| formula | system | method | remark | result |
|---|---|---|---|---|
| α-quartz SiO$_2$(10$\bar{1}$0) with 7.6 vicinal SiOH/nm² | band of the Si-O stretch of OH bonded to Si (mixed with the motion of the slab's own bonds; the highest in wavenumber of 3 such; one mode per cell) at the reacting site after the step O-H* + HfCl4 → O-HfCl3* + HCl, 1.3 nm² cell | rev-vdW-DF2 | such values missed their lab check in r2SCAN+rVV10; the product may have lower forms | ν̃_harm 955 cm-1 |
| hexagonal lanthana | F$_{O}$–Al$_{La}$ pair, charge +1, at a 6-fold site of O, Cs symmetry, local vibrational mode: the 3rd highest of 4, mostly of atoms other than the defect's Al and F | HSE06 at r2SCAN's lattice | its lab check passed, but had no case like this | harmonic vibrational frequency (70-site supercell, single k-point) 664 cm-1 |